ScAl2P6 (P6/mmm, hexagonal) by r2SCAN → crystallographic density D_x 2.761 g/cm³, mean NN distance 2.498 Å, cell length a 7.703 Å, lattice constant c 3.333 Å, mean P-site bond distance (CN = 3) 2.395 Å
NiRhCu3 (Imm2, orthorhombic) by r2SCAN → crystallographic density D_x 9.939 g/cm³, mean NN distance 2.505 Å, cell length a 2.572 Å, length of lattice vector b 3.570 Å, lattice constant c 12.82 Å, mean Rh-site bond distance (CN = 12) 2.572 Å